1. isolated neutral Fe–As atom pair, lowest-lying state found, unrestricted orbitals: scalar-relativistic Hartree-Fock (remark: unlike r2SCAN's) net number of unpaired electrons at 0.25 Å 3, net number of unpaired electrons at 1.1 Å 5, net number of unpaired electrons at 1.2 Å 5, net number of unpaired electrons at 1.3 Å 5, net number of unpaired electrons at 1.4 Å 5, net number of unpaired electrons at 1.5 Å 5
2. F-terminated Si(111) (one F per top-layer Si atom), surface Si atom (bonded to 3 Si, and to Cl of the adsorbate; 1.6 Å below the adsorbate-free surface's top heavy atom) beside reacted HfCl4 (split into Cl3FHf (with F from the slab, on F) and Cl (on Si)), adsorbate coverage of 0.87 per nm²: r2SCAN ΔSCF on r2SCAN+rVV10 geometries (remark: its lab check passed, but had no case like this; an idealized termination; other products may be lower) Si 2p3/2 BE (vs. E_vac of the adsorbate-free surface, one-point calibration to experiment) 106.74 eV, Si 2p3/2 binding energy shift relative to the substrate peak 0.76 eV, initial-state term of ΔEB(Si 2p3/2) relative to the substrate line 0.51 eV, final-state (screening) contribution to the Si 2p3/2 binding energy shift from the substrate line 0.25 eV